Ru thermal ALD on Ru(101̄1) with Ru(Me-amd)2(CO)₂ as the precursor and HCOOH as the co-reactant, doses: 10 Pa for 2 s then 100 Pa for 10 s, with 5 s purges, Me-amd: N,N'-dimethylacetamidinate
functional: a mean-field microkinetic model on rev-vdW-DF2 (worse than guessing on published processes)
remark: this model missed its lab check; the precursor already loosens a ligand as it lands; the model has no sink for the precursor's carbon, so any that stays limits growth; no growth of Ru, with solid C favoured; that may be false, as this functional puts deposition too far uphill
net Ru gain per ALD cycle at a substrate temperature of 100 °C: 0.00 atoms/nm²
net Ru gain per ALD cycle at a substrate temperature of 200 °C: 0.11 atoms/nm²